{"formula": "MgCdS2", "sg": "P3m1", "xc": "HSE06@PBE", "calculated E_gap [eV]": 3.10}
{"formula": "ordered K0.5Li0.5NbO3", "sg": "#146", "xc": "HSE06@PBE", "calculated E_gap [eV]": 4.69}
{"formula": "ordered AlP0.2As0.8", "sg": "#44", "xc": "DFT-LDA", "calculated E_gap [eV]": 1.31}
{"formula": "ScCl3", "sg": "#148", "case": "isolated sheet, layer number N = 1", "xc": "DFT-LDA", "calculated E_gap [eV]": 3.73}
{"formula": "w-BN", "sg": "P63mc", "case": "(11-20) surface, 3.8 Å film", "xc": "HSE06@PBE", "calculated E_gap [eV]": 3.56, "experiment": "bulk BN (hexagonal, P63/mmc): band gap = 6.4 eV (approximate)"}
{"formula": "HfPtS4", "sg": "#12", "case": "isolated sheet, layer number N = 1", "xc": "HSE06@PBE", "calculated E_gap [eV]": 1.61}
{"formula": "GeBiSbSe4", "sg": "#160", "xc": "r2SCAN+rVV10", "calculated E_gap [eV]": 0.47}
{"formula": "hexagonal TaSi2", "case": "(0001) surface, 10.9 Å thick film", "xc": "MS2", "calculated E_gap [eV]": 0.00, "experiment": "bulk TaSi2 (P6222): band gap = 0 eV (a metal, no gap)"}